Computed values

In the lab, MnPd (CuAuI type, P4/mmm) shows an ordered moment of 4.4 μB (for Mn, 298 K, neutron diffraction). With r2SCAN+SOC, we obtain for L10 MnPd in P4/mmm a N(E) within ~0.4 eV of EF of 0.412 states/eV per atom, a highest spin moment of any atom of 4.169 μ_B and a largest magnitude of the atomic orbital moment μL of 0.005 μ_B.

Calculations on Pd2NiNa2 in C2/m with DFT (PBEsol) yield a N(E) within ~0.4 eV of EF of 1.143 states/eV per atom, a spin polarization around the Fermi energy of -34.95 %, a highest phonon frequency at q = 0 for the cell used in the calculation of 290.8 cm-1, a highest spin moment of any atom of 0.443 μ_B and a mixing energy relative to Na2Pd3 and Na2Ni3 in the Immm structure of -9.868 meV/atom.